Simulation summary

At the optB86b-vdW level, bromine at the sulfur position (Br_{S}) (site 1 of 3) in orpiment (arsenic trisulfide) (sublattice concentration 1/24) (remark: doubtful: it includes the strain energy of another functional's geometry) shows a substitution energy E_sub of 0.38 eV.